PET-OMat-S (machine-learned potential) predicts that YIn<sub>3</sub>Sc<sub>2</sub>N<sub>6</sub> [Cm, No. 8] (remark: without LO-TO splitting) has a highest phonon wavenumber at q = 0 (without LO–TO splitting) of 588 cm-1.